Simulation summary

Ag2 Ni1 Sn1 (Pmm2), biaxial ε∥ = +4.5%, (001) plane
functional: GGA-PBE
atomic volume: 17.8 Å³ per atom